DFT results

## L12 ScGa₃
r2SCAN + Boltzmann transport with electron-phonon scattering results
remark: this method missed its lab check on Hall coefficients for a constant mean free path
ordinary Hall effect (OHE) coefficient at 295 K (weak field, negative for electrons): -2.78 ×10⁻¹⁰ m³/C
lattice-scattering-limited Hall mobility at 295 K: 22 cm²/(V s)

## hydroxylated monoclinic ZrO2(-111), with 4.5 bridging OH per nm², reaction O-H* + WF6 → O-WF5* + HF (first ligand exchange), simulation box cross-sectional area: 1.33 nm2
RPBE//r2SCAN+rVV10 results
remark: r2SCAN+rVV10 missed its lab check on barriers; other bonds change too
activation barrier (from the start of the path): 0.78 eV
barrier height measured from the separated reactants: 0.22 eV
reverse activation energy relative to the adsorbed products: 1.31 eV